a collision-limit estimate on ωB97M(2)//PBE0-D3(BJ) predicts that the gas-phase reaction NiCl2(NCMe) → NiCl2 + MeCN (NCMe: acetonitrile) (remark: not checked against measurements) has a log10 of an upper bound on the high-pressure rate constant in s⁻¹ (200 °C) of 5.4, a log10 of an upper bound on the high-pressure rate constant in s⁻¹ (300 °C) of 7.1 and a log10 of an upper bound on the high-pressure rate constant in s⁻¹ (400 °C) of 8.3.

a collision-limit estimate on PBE0-D3(BJ) predicts that the gas-phase reaction TaCl4(OPh) → TaCl4 + OPh (remark: not checked against measurements) has a log10 of an upper bound on the high-pressure rate constant in s⁻¹ (200 °C) of -14.3, a log10 of an upper bound on the high-pressure rate constant in s⁻¹ (300 °C) of -8.4 and a log10 of an upper bound on the high-pressure rate constant in s⁻¹ (400 °C) of -4.2.

a collision-limit estimate on ωB97M-V//PBE0-D3(BJ) gives the gas-phase reaction Be(NEtMe)2 → Be(NEtMe) + NEtMe (remark: not checked against measurements) a log10 of an upper bound on the high-pressure rate constant in s⁻¹ (200 °C) of -28.7, a log10 of an upper bound on the high-pressure rate constant in s⁻¹ (300 °C) of -20.2 and a log10 of an upper bound on the high-pressure rate constant in s⁻¹ (400 °C) of -14.2.

a collision-limit estimate on PBE0-D3(BJ) gives the gas-phase reaction Hf(NMe2)3(OAc) → Hf(NMe2)3 + OAc (remark: not checked against measurements; the functionals disagree widely) a log10 of an upper bound on the high-pressure rate constant in s⁻¹ (200 °C) of -39.5, a log10 of an upper bound on the high-pressure rate constant in s⁻¹ (300 °C) of -29.2 and a log10 of an upper bound on the high-pressure rate constant in s⁻¹ (400 °C) of -21.9.

a collision-limit estimate on ωB97M(2)//PBE0-D3(BJ) predicts that the gas-phase reaction Ta(NtBu)Me3 → Ta(NtBu)Me2 + Me (remark: not checked against measurements) has a log10 of an upper bound on the high-pressure rate constant in s⁻¹ (200 °C) of -19.2, a log10 of an upper bound on the high-pressure rate constant in s⁻¹ (300 °C) of -12.6 and a log10 of an upper bound on the high-pressure rate constant in s⁻¹ (400 °C) of -8.0.

a collision-limit estimate on r2SCAN-D4//PBE0-D3(BJ) gives the gas-phase reaction Ir(thd)(cod) → Ir(cod) + thd (cod: 1,5-cyclooctadiene, thd: 2,2,6,6-tetramethyl-3,5-heptanedionato) (remark: not checked against measurements) a log10 of an upper bound on the high-pressure rate constant in s⁻¹ (200 °C) of -32.6, a log10 of an upper bound on the high-pressure rate constant in s⁻¹ (300 °C) of -23.0 and a log10 of an upper bound on the high-pressure rate constant in s⁻¹ (400 °C) of -16.2.

a collision-limit estimate on r2SCAN-D4//PBE0-D3(BJ) gives the gas-phase reaction [Sc(tBu)3]2 → 2 Sc(tBu)3 (remark: not checked against measurements; the functionals disagree widely; a species has a lower, rearranged form) a log10 of an upper bound on the high-pressure rate constant in s⁻¹ (200 °C) of 12.9.

a collision-limit estimate on ωB97M-V//PBE0-D3(BJ) gives the gas-phase reaction Ti(NMe2)3(iPr-amd) → Ti(NMe2)3 + iPr-amd (iPr-amd: N,N'-diisopropylacetamidinato) (remark: not checked against measurements) a log10 of an upper bound on the high-pressure rate constant in s⁻¹ (200 °C) of -19.1, a log10 of an upper bound on the high-pressure rate constant in s⁻¹ (300 °C) of -12.1 and a log10 of an upper bound on the high-pressure rate constant in s⁻¹ (400 °C) of -7.1.

a collision-limit estimate on PBE0-D3(BJ) gives the gas-phase reaction SnMe2(OMe)2 → SnMe2(OMe) + OMe (remark: not checked against measurements) a log10 of an upper bound on the high-pressure rate constant in s⁻¹ (200 °C) of -15.7, a log10 of an upper bound on the high-pressure rate constant in s⁻¹ (300 °C) of -9.6 and a log10 of an upper bound on the high-pressure rate constant in s⁻¹ (400 °C) of -5.3.

a collision-limit estimate on CCSD(T)//PBE0-D3(BJ) predicts that the gas-phase reaction AlHEt2 → AlHEt + Et (remark: not checked against measurements) has a log10 of an upper bound on the high-pressure rate constant in s⁻¹ (200 °C) of -15.6, a log10 of an upper bound on the high-pressure rate constant in s⁻¹ (300 °C) of -9.4 and a log10 of an upper bound on the high-pressure rate constant in s⁻¹ (400 °C) of -5.1.

a collision-limit estimate on r2SCAN-D4//PBE0-D3(BJ) gives the gas-phase reaction [Ag(iPr-fmd)]2 → 2 Ag(iPr-fmd) (iPr-fmd: N,N'-diisopropylformamidinato) (remark: not checked against measurements) a log10 of an upper bound on the high-pressure rate constant in s⁻¹ (200 °C) of -20.9, a log10 of an upper bound on the high-pressure rate constant in s⁻¹ (300 °C) of -13.6 and a log10 of an upper bound on the high-pressure rate constant in s⁻¹ (400 °C) of -8.5.

a collision-limit estimate on CCSD(T)//PBE0-D3(BJ) predicts that the gas-phase reaction CoCp(CO)2 → CoCp(CO) + CO (remark: not checked against measurements; a large T1 diagnostic) has a log10 of an upper bound on the high-pressure rate constant in s⁻¹ (200 °C) of -1.0, a log10 of an upper bound on the high-pressure rate constant in s⁻¹ (300 °C) of 2.4 and a log10 of an upper bound on the high-pressure rate constant in s⁻¹ (400 °C) of 4.8.

a collision-limit estimate on CCSD(T)//PBE0-D3(BJ) gives the gas-phase reaction Ti(NMe2)2(OiPr)2 → Ti(NMe2)2(OiPr) + OiPr (remark: not checked against measurements) a log10 of an upper bound on the high-pressure rate constant in s⁻¹ (200 °C) of -29.1, a log10 of an upper bound on the high-pressure rate constant in s⁻¹ (300 °C) of -20.4 and a log10 of an upper bound on the high-pressure rate constant in s⁻¹ (400 °C) of -14.3.

a collision-limit estimate on ωB97M(2)//PBE0-D3(BJ) predicts that the gas-phase reaction PH2Br → PH2 + Br (remark: not checked against measurements) has a log10 of an upper bound on the high-pressure rate constant in s⁻¹ (200 °C) of -13.6, a log10 of an upper bound on the high-pressure rate constant in s⁻¹ (300 °C) of -8.4 and a log10 of an upper bound on the high-pressure rate constant in s⁻¹ (400 °C) of -4.8.

a collision-limit estimate on ωB97M(2)//PBE0-D3(BJ) predicts that the gas-phase reaction [GaCl2Br]2 → 2 GaCl2Br (remark: not checked against measurements) has a log10 of an upper bound on the high-pressure rate constant in s⁻¹ (200 °C) of 8.7, a log10 of an upper bound on the high-pressure rate constant in s⁻¹ (300 °C) of 10.5 and a log10 of an upper bound on the high-pressure rate constant in s⁻¹ (400 °C) of 11.8.

a collision-limit estimate on ωB97M(2)//PBE0-D3(BJ) gives the gas-phase reaction Ta(SiH3)F4 → TaF4 + SiH3 (remark: not checked against measurements) a log10 of an upper bound on the high-pressure rate constant in s⁻¹ (200 °C) of -6.7, a log10 of an upper bound on the high-pressure rate constant in s⁻¹ (300 °C) of -2.4 and a log10 of an upper bound on the high-pressure rate constant in s⁻¹ (400 °C) of 0.7.

a collision-limit estimate on ωB97M-V//PBE0-D3(BJ) predicts that the gas-phase reaction SbCl3(NHMe2) → SbCl3 + HNMe2 (remark: not checked against measurements) has a log10 of an upper bound on the high-pressure rate constant in s⁻¹ (200 °C) of 11.8 and a log10 of an upper bound on the high-pressure rate constant in s⁻¹ (300 °C) of 12.9.

a collision-limit estimate on PBE0-D3(BJ) predicts that the gas-phase reaction Ti(SiH3)(NMe2)3 → Ti(NMe2)3 + SiH3 (remark: not checked against measurements) has a log10 of an upper bound on the high-pressure rate constant in s⁻¹ (200 °C) of -7.6, a log10 of an upper bound on the high-pressure rate constant in s⁻¹ (300 °C) of -3.1 and a log10 of an upper bound on the high-pressure rate constant in s⁻¹ (400 °C) of 0.1.

a collision-limit estimate on ωB97M-V//PBE0-D3(BJ) predicts that the gas-phase reaction Ir(thd)(CO)2 → Ir(CO)2 + thd (thd: 2,2,6,6-tetramethyl-3,5-heptanedionato) (remark: not checked against measurements; spin-orbit coupling is treated only roughly) has a log10 of an upper bound on the high-pressure rate constant in s⁻¹ (200 °C) of -26.0, a log10 of an upper bound on the high-pressure rate constant in s⁻¹ (300 °C) of -17.8 and a log10 of an upper bound on the high-pressure rate constant in s⁻¹ (400 °C) of -12.0.

a collision-limit estimate on PBE0-D3(BJ) predicts that the gas-phase reaction ZnMeI → ZnMe + I (remark: not checked against measurements) has a log10 of an upper bound on the high-pressure rate constant in s⁻¹ (200 °C) of -20.2, a log10 of an upper bound on the high-pressure rate constant in s⁻¹ (300 °C) of -13.8 and a log10 of an upper bound on the high-pressure rate constant in s⁻¹ (400 °C) of -9.3.

a collision-limit estimate on PBE0-D3(BJ) gives the gas-phase reaction Ti(NMe2)(OH)3 → Ti(NMe2)(OH)2 + OH (remark: not checked against measurements) a log10 of an upper bound on the high-pressure rate constant in s⁻¹ (200 °C) of -30.1, a log10 of an upper bound on the high-pressure rate constant in s⁻¹ (300 °C) of -21.8 and a log10 of an upper bound on the high-pressure rate constant in s⁻¹ (400 °C) of -16.0.

a collision-limit estimate on ωB97M-V//PBE0-D3(BJ) gives the gas-phase reaction Ag(nacnac) → Ag + nacnac (nacnac: N,N'-dimethyl-2,4-pentanediiminato) (remark: not checked against measurements) a log10 of an upper bound on the high-pressure rate constant in s⁻¹ (200 °C) of -6.4, a log10 of an upper bound on the high-pressure rate constant in s⁻¹ (300 °C) of -2.2 and a log10 of an upper bound on the high-pressure rate constant in s⁻¹ (400 °C) of 0.7.

a collision-limit estimate on ωB97M-V//PBE0-D3(BJ) predicts that the gas-phase reaction MnCp(CO)2(OH2) → MnCp(CO)2 + H2O (remark: not checked against measurements; unsure, as CCSD(T) disagrees; a ground state's spin is unsure; at the collision or kT/h limit) has a log10 of an upper bound on the high-pressure rate constant in s⁻¹ (300 °C) of 13.1 and a log10 of an upper bound on the high-pressure rate constant in s⁻¹ (400 °C) of 13.1.

a collision-limit estimate on CCSD(T)//PBE0-D3(BJ) predicts that the gas-phase reaction [AlH2Me]2 → 2 AlH2Me (remark: not checked against measurements) has a log10 of an upper bound on the high-pressure rate constant in s⁻¹ (200 °C) of 1.9, a log10 of an upper bound on the high-pressure rate constant in s⁻¹ (300 °C) of 4.7 and a log10 of an upper bound on the high-pressure rate constant in s⁻¹ (400 °C) of 6.6.